Computed values

the electron-attachment-induced cleavage of vapor-phase HCO into neutral CO and the atomic hydrogen anion was studied in B2GP-PLYP-D3(BJ)//ωB97X-D3(BJ) (remark: not checked against measurements), where its thermochemical threshold energy at 0 K equals 0.16 eV.
A surface Ru atom (bonded to 9 Ru, and to C and Ru of the adsorbate; 0.2 Å above the adsorbate-free surface's top heavy atom; one of 2 alike) beside reacted RuCpEt(CO)2 (split into C8H10ORu (on Ru) and CO (on Ru)) on bare Ru(0001) slab (adsorbed at a surface density of 0.99 × 10¹⁴ per cm²) was studied in r2SCAN ΔSCF on r2SCAN+rVV10 geometries (remark: its lab check passed, but had no case like this; other products may be lower), where its core-level Ru 3d5/2 binding energy (from the Fermi level, calibrated to one measured line) equals 279.72 eV, its core-level Ru 3d5/2 binding-energy shift (relative to the substrate's own line) equals -0.28 eV, its initial-state part of the Ru 3d5/2 shift (relative to the substrate's own line) equals -0.29 eV and its final-state (screening) part of the Ru 3d5/2 shift (relative to the substrate's own line) equals 0.01 eV.